DFT results

| crystal | case | method | remark | Gibbs free energy change from the separated reactants to the product complex at 25 °C [kJ mol⁻¹] |
|---|---|---|---|---|
| acetic acid-induced Mo–O scission in MoO$_2$(OH)-OMoO$_2$OH (a cluster mimicking MoO$_3$) in aqueous medium | 3 additional explicit H₂O, etchant at 1 mol L⁻¹, path starting with binding of the new group at the metal center | ωB97M-V/C-PCM//B3LYP-D4 | this method missed its lab check; includes the metal's uptake of water; the metal may hold too few waters; forms with a further bridge, which can be much lower, were left out | 68.3 |
| aqueous cleavage of the Ti-N bond of Ti(OH)3-NHTi(OH)3 (a cluster model of the oxidised surface of a nitride of Ti) by HF2⁻ with NH4⁺ | 3 additional explicit water molecules, 1 M preassociated etchant, incoming ligand binds to the metal first | r²SCAN-D4/SMD//B3LYP-D4 | this method missed its lab check; includes the metal's uptake of water; the metal may hold too few waters; forms with a further bridge, which can be much lower, were left out | -116.9 |
| Si–N bond cleavage in Si(NH$_2$)$_2$F-NHSiH$_3$ (silicon nitride cluster model) via acid hydrolysis with aqueous H$_3$O⁺ | explicit solvation by 6 further H2O, 1 mol dm⁻³ etchant, by an associative mechanism | r²SCAN-D4/SMD//B3LYP-D4 | this method missed its lab check | -106.0 |
| F⁻-assisted reaction Si(OSiH$_3$)F$_2$-OSiH$_3$ + H2O (aq, Si-O cleavage, SiO$_2$ cluster model) | explicit solvation by 3 further H2O, 1 mol dm⁻³ etchant, by an associative mechanism | LC-ωPBE-D3(BJ)/SMD//B3LYP-D4 | this method missed its lab check | 24.2 |